DFT results

According to r2SCAN+rVV10, PH<sub>3</sub> adsorbed on α-cristobalite SiO<sub>2</sub>(101) with 4.9 F per nm² (associative (non-dissociative) adsorption at 0.61 nm⁻²) has a shortest nonbonded P···Si distance between adsorbate P and surface Si of 3.86 Å and a largest P-H bond length change, adsorbed minus free molecule of -0.002 Å.